First-principles data

DFT-r2SCAN gives a regular Si-Si bond near the interface of SiO2 on Si0.75Ge0.25(001) strained to Si (1.6 Å into the Si0.75Ge0.25 from interface 1, total charge 0, reaction: Si-Si + H2S → Si-SH + H-Si) (remark: one path at one site in one model; an end point may not be fully relaxed; more than one step, with one saddle converged; not checked against measurements) an energy of the transition state relative to the neutral site alone and H2S in the gas of 2.80 eV.